Crystal & System & Method & Remark & C_Q(¹⁷O) [MHz] & EFG tensor asymmetry \\
\hline
low-density a-InGaZnO$_4$ (ρ = 5.53 g/cm³) & O atom (bonded to 3 In; 3.48 Å from the defect) at interstitial H (charge -1; as a hydroxyl; nearest metals In at 2.6 Å, Ga at 2.6 Å, Ga at 3.1 Å, In at 3.3 Å and Ga at 3.4 Å) & r2SCAN meta-GGA & such values missed their lab check; a learned potential made the glass; metals trap two of the electrons, and in HSE06 such forms are almost never as stable as charge +1 & 3.10 & 0.36 \\